Computed values

Formula, Symmetry, Functional, Remark, Specific surface energy [J/m2]
Ag2Zn2ThSiO12As2(11-1) surface, "C2/c, #15", r²SCAN, -, 0.77
SnCuPd2(101) surface, "P4/mmm, #123", r²SCAN, -, 1.24
Al6Tl4Na4Si6O24BrF(10-1) surface, "P2, #3", r²SCAN, perhaps lowered by a distortion, 1.06
Au2BaGe2(103) surface, "I4/mmm, #139", r²SCAN, -, 0.55